{"compound": "CdZn7Se2Te6", "space_group": "Pmm2", "system": "+1.6% biaxial strain in the (010) plane, other dimensions held", "method": "DFT-LDA", "calculated E_gap [eV]": 0.58}
{"compound": "AlCrS3", "space_group": "Cmc21, no. 36", "method": "HSE", "calculated E_gap [eV]": 2.10}
{"compound": "InAl3BiAs3", "space_group": "Pm", "method": "TASK", "calculated E_gap [eV]": 1.18}
{"compound": "CuIn", "space_group": "P63/mmc, no. 194", "method": "WC", "calculated E_gap [eV]": 0.00}
{"compound": "chalcopyrite Ga2PAs", "space_group": "I-42d", "lab value": "GaP0.5As0.5 (alloy, F-43m): band gap 2.05 eV", "method": "GW (G0W0@HSE06)", "calculated E_gap [eV]": 2.25}
{"compound": "Hf2PtSe8Sn", "space_group": "P2/m, no. 10", "system": "uniaxially strained by +2.4% along [100]", "method": "DFT-LDA", "calculated E_gap [eV]": 0.00}
{"compound": "RuTaW4", "space_group": "P-3m1, no. 164", "method": "rMS-RPBEl", "calculated E_gap [eV]": 0.00}
{"compound": "CsNaO4Os", "space_group": "I-4, no. 82", "system": "constrained to the RbNaOsO4 lattice", "method": "DD-r2SCANH", "calculated E_gap [eV]": 4.73}